First-principles data

MoF6 adsorbate on a hydroxylated monoclinic HfO2(001) surface with a bridging OH coverage of 7.6 per nm², molecularly adsorbed at 0.95 per nm² by ωB97M-V//r2SCAN+rVV10 (remark: not checked against measurements; at best metastable, as a reacted form is lower in r2SCAN+rVV10) => adsorption energy (negative if bound) -1.63 eV